K<sub>2</sub>TlPO<sub>4</sub> [Imm2, no. 44] by RS-DDH -> energy at which optical absorption first reaches 10 per micrometre 6.562 eV, R(589 nm) 6.403 %, optical constant n at 589 nm 1.678, imaginary refractive index (589 nm) 0.000, optical constant n at 193 nm 2.162, imaginary refractive index (193 nm) 0.081
GaCl3 [P-1], at 2 GPa by DSH -> energy at which optical absorption first reaches 10 per micrometre 7.453 eV, R(589 nm) 7.433 %, optical constant n at 589 nm 1.750, imaginary refractive index (589 nm) 0.000, optical constant n at 193 nm 2.007, imaginary refractive index (193 nm) 0.000
MoSi2 [P6422], on the lattice of TaSi2 by DFT-PBEsol -> energy at which optical absorption first reaches 10 per micrometre 1.017 eV, R(589 nm) 49.99 %, optical constant n at 589 nm 4.556, imaginary refractive index (589 nm) 2.360, optical constant n at 193 nm 1.806, imaginary refractive index (193 nm) 3.733 [lab value: unstrained MoSi2 (C11b, I4/mmm): refractive index 2.991 (single crystal, at 400 nm, along c, ellipsometry)]
Zn<sub>5</sub>SeTe<sub>4</sub> [I-4, no. 82] by DD-PBE0 -> energy at which optical absorption first reaches 10 per micrometre 2.946 eV, R(589 nm) 26.35 %, optical constant n at 589 nm 3.094, imaginary refractive index (589 nm) 0.209, optical constant n at 193 nm 2.024, imaginary refractive index (193 nm) 2.299
Sc<sub>6</sub>TeO<sub>12</sub> [R-3, no. 148], at p = 4 GPa by TM -> energy at which optical absorption first reaches 10 per micrometre 4.907 eV, R(589 nm) 14.29 %, optical constant n at 589 nm 2.215, imaginary refractive index (589 nm) 0.000, optical constant n at 193 nm 2.748, imaginary refractive index (193 nm) 1.244
Ag<sub>2</sub>CdSiS<sub>2</sub>Se<sub>2</sub> [C2, no. 5] by TASK -> energy at which optical absorption first reaches 10 per micrometre 3.469 eV, R(589 nm) 18.38 %, optical constant n at 589 nm 2.501, imaginary refractive index (589 nm) 0.024, optical constant n at 193 nm 2.094, imaginary refractive index (193 nm) 1.310
germanium(II) sulfide (GeS) [P4/nmm, no. 129] by DFT-r2SCAN -> energy at which optical absorption first reaches 10 per micrometre 1.246 eV, R(589 nm) 57.25 %, optical constant n at 589 nm 5.136, imaginary refractive index (589 nm) 3.225, optical constant n at 193 nm 1.017, imaginary refractive index (193 nm) 1.881 [lab value: GeS (Pnma): refractive index 3.267 (at 589 nm)]
chalcopyrite magnesium silicon arsenide, (100) in-plane biaxial strain of -4.5%, no out-of-plane cell relaxation by DFT-HSE06 -> energy at which optical absorption first reaches 10 per micrometre 3.225 eV, R(589 nm) 26.20 %, optical constant n at 589 nm 3.097, imaginary refractive index (589 nm) 0.001, optical constant n at 193 nm 2.044, imaginary refractive index (193 nm) 2.625
Sr<sub>2</sub>Ca<sub>2</sub>Bi<sub>2</sub>Se [I4/mmm, no. 139] by DFT-r2SCAN -> energy at which optical absorption first reaches 10 per micrometre 1.641 eV, R(589 nm) 36.65 %, optical constant n at 589 nm 3.752, imaginary refractive index (589 nm) 1.052, optical constant n at 193 nm 0.926, imaginary refractive index (193 nm) 1.449
KBaP [F-43m, no. 216] by WC -> energy at which optical absorption first reaches 10 per micrometre 1.982 eV, R(589 nm) 31.52 %, optical constant n at 589 nm 3.440, imaginary refractive index (589 nm) 0.616, optical constant n at 193 nm 1.194, imaginary refractive index (193 nm) 1.553
germanium (Ge) [P4<sub>3</sub>2<sub>1</sub>2, no. 96], +1.5% isotropic strain within the (100) plane by revPBE0 -> energy at which optical absorption first reaches 10 per micrometre 1.949 eV, R(589 nm) 49.98 %, optical constant n at 589 nm 5.768, imaginary refractive index (589 nm) 0.567, optical constant n at 193 nm 1.075, imaginary refractive index (193 nm) 2.979 [lab value: Ge (Fd-3m): refractive index 4.0032 (at 10000 nm, low resistivity n-type)]
In<sub>3</sub>GaAl<sub>2</sub>Sb<sub>5</sub>P [Cm, no. 8] by DFT-r2SCAN -> energy at which optical absorption first reaches 10 per micrometre 1.727 eV, R(589 nm) 41.59 %, optical constant n at 589 nm 4.330, imaginary refractive index (589 nm) 1.114, optical constant n at 193 nm 0.855, imaginary refractive index (193 nm) 2.260
CdSc<sub>2</sub>SnO<sub>6</sub> [R3, no. 146], uniaxial [0001] strain of -0.5% by DFT-HSE06 -> energy at which optical absorption first reaches 10 per micrometre 5.298 eV, R(589 nm) 11.22 %, optical constant n at 589 nm 2.007, imaginary refractive index (589 nm) 0.000, optical constant n at 193 nm 2.607, imaginary refractive index (193 nm) 0.511
Li<sub>4</sub>CdN<sub>2</sub> [C2/m, no. 12], -1.2% isotropic strain within the (0001) plane by DFT-PBEsol -> energy at which optical absorption first reaches 10 per micrometre 1.946 eV, R(589 nm) 32.50 %, optical constant n at 589 nm 3.491, optical constant n at 193 nm 1.536, imaginary refractive index (193 nm) 1.240
MgGeAs2 [I-42d] by LAK -> energy at which optical absorption first reaches 10 per micrometre 2.087 eV, R(589 nm) 37.92 %, optical constant n at 589 nm 4.136, imaginary refractive index (589 nm) 0.519, optical constant n at 193 nm 1.561, imaginary refractive index (193 nm) 2.241
LiAlSe2 (lithium aluminum selenide) [Cm] by DFT-r2SCAN -> energy at which optical absorption first reaches 10 per micrometre 3.689 eV, R(589 nm) 16.78 %, optical constant n at 589 nm 2.387, imaginary refractive index (589 nm) 0.017, optical constant n at 193 nm 2.404, imaginary refractive index (193 nm) 1.564
YScC<sub>3</sub>N<sub>6</sub> [Cm, no. 8] by TASK -> energy at which optical absorption first reaches 10 per micrometre 4.065 eV, R(589 nm) 13.99 %, optical constant n at 589 nm 2.195, imaginary refractive index (589 nm) 0.000, optical constant n at 193 nm 1.995, imaginary refractive index (193 nm) 1.091
Be<sub>6</sub>CdHgS<sub>8</sub> [F-43m, no. 216] by TPSSh -> energy at which optical absorption first reaches 10 per micrometre 4.228 eV, R(589 nm) 17.16 %, optical constant n at 589 nm 2.415, imaginary refractive index (589 nm) 0.000, optical constant n at 193 nm 3.225, imaginary refractive index (193 nm) 0.838
zincblende magnesium selenide, +3% isotropic strain within the (001) plane by mBJ -> energy at which optical absorption first reaches 10 per micrometre 4.952 eV, R(589 nm) 12.19 %, optical constant n at 589 nm 2.073, imaginary refractive index (589 nm) 0.000, optical constant n at 193 nm 2.782, imaginary refractive index (193 nm) 1.864 [lab value: unstrained MgSe (rock salt, Fm-3m): refractive index 2.44 (at 589 nm)]
Ag<sub>4</sub>C<sub>4</sub>N<sub>4</sub>Te<sub>3</sub>S [Pm, no. 6], +1.5% isotropic strain within the (001) plane by Hartree-Fock -> energy at which optical absorption first reaches 10 per micrometre 9.018 eV, R(589 nm) 6.560 %, optical constant n at 589 nm 1.689, optical constant n at 193 nm 1.851, imaginary refractive index (193 nm) 0.000
AgH<sub>2</sub>OCl [Pmma, no. 51], -2% isotropic strain within the (001) plane by DD-r2SCANH -> energy at which optical absorption first reaches 10 per micrometre 6.452 eV, R(589 nm) 6.828 %, optical constant n at 589 nm 1.708, imaginary refractive index (589 nm) 0.000, optical constant n at 193 nm 2.116, imaginary refractive index (193 nm) 0.143
Fr<sub>2</sub>NaLiSe<sub>2</sub> [P-4m2, no. 115] by sX-LDA -> energy at which optical absorption first reaches 10 per micrometre 3.388 eV, R(589 nm) 15.57 %, optical constant n at 589 nm 2.303, imaginary refractive index (589 nm) 0.000, optical constant n at 193 nm 1.549, imaginary refractive index (193 nm) 1.312
lead monosulfide (PbS) [Cmcm, no. 63], at p = 2 GPa by r2SCAN+rVV10 -> energy at which optical absorption first reaches 10 per micrometre 1.986 eV, R(589 nm) 43.49 %, optical constant n at 589 nm 4.760, optical constant n at 193 nm 1.239, imaginary refractive index (193 nm) 2.053 [lab value: PbS (galena, Fm-3m) at ambient pressure: refractive index 4.3 (single crystal, absorbing crystal)]
TlSe-type indium(II) telluride by DFT-HSE06 -> energy at which optical absorption first reaches 10 per micrometre 1.965 eV, R(589 nm) 40.74 %, optical constant n at 589 nm 4.445, imaginary refractive index (589 nm) 0.599, optical constant n at 193 nm 1.126, imaginary refractive index (193 nm) 2.213
Y5Ga3N8 [C222] by DFT-PBEsol -> energy at which optical absorption first reaches 10 per micrometre 2.063 eV, R(589 nm) 33.23 %, optical constant n at 589 nm 3.649, imaginary refractive index (589 nm) 0.499, optical constant n at 193 nm 2.559, imaginary refractive index (193 nm) 1.633
Sr<sub>2</sub>SI<sub>2</sub> [P-3m1, no. 164] by HSE06+D3(BJ) -> energy at which optical absorption first reaches 10 per micrometre 4.595 eV, R(589 nm) 11.20 %, optical constant n at 589 nm 2.006, imaginary refractive index (589 nm) 0.000, optical constant n at 193 nm 2.611, imaginary refractive index (193 nm) 0.798
KCO<sub>2</sub>H [Cmcm, no. 63], -1% isotropic strain within the (100) plane by DFT-PBEsol -> energy at which optical absorption first reaches 10 per micrometre 5.585 eV, R(589 nm) 5.644 %, optical constant n at 589 nm 1.623, imaginary refractive index (589 nm) 0.000, optical constant n at 193 nm 1.471, imaginary refractive index (193 nm) 0.684
BaCdGeS<sub>4</sub> [P2<sub>1</sub>/m, no. 11] by mBJ -> energy at which optical absorption first reaches 10 per micrometre 4.064 eV, R(589 nm) 15.55 %, optical constant n at 589 nm 2.302, imaginary refractive index (589 nm) 0.000, optical constant n at 193 nm 2.491, imaginary refractive index (193 nm) 1.655
copper trifluoride (CuF<sub>3</sub>) [C2/m, no. 12], shear strain of +3% between the [010] and [001] directions by r2SCAN+D3(BJ) -> energy at which optical absorption first reaches 10 per micrometre 2.160 eV, R(589 nm) 20.59 %, optical constant n at 589 nm 2.590, imaginary refractive index (589 nm) 0.396, optical constant n at 193 nm 0.580, imaginary refractive index (193 nm) 0.197
La<sub>3</sub>Cu<sub>3</sub>Sb<sub>4</sub> [I-43d, no. 220], at p = 6 GPa by DFT-PBEsol -> energy at which optical absorption first reaches 10 per micrometre 1.124 eV, R(589 nm) 53.75 %, optical constant n at 589 nm 4.624, imaginary refractive index (589 nm) 2.892, optical constant n at 193 nm 1.219, imaginary refractive index (193 nm) 2.410
perovskite cadmium metatitanate [Pnma, no. 62], uniaxial [001] strain of +1.6% by mBJ -> energy at which optical absorption first reaches 10 per micrometre 3.470 eV, R(589 nm) 17.37 %, optical constant n at 589 nm 2.429, imaginary refractive index (589 nm) 0.000, optical constant n at 193 nm 1.799, imaginary refractive index (193 nm) 1.212
Te2O3F2 [P-1] by OFR2 -> energy at which optical absorption first reaches 10 per micrometre 3.751 eV, R(589 nm) 15.36 %, optical constant n at 589 nm 2.289, imaginary refractive index (589 nm) 0.000, optical constant n at 193 nm 2.117, imaginary refractive index (193 nm) 1.190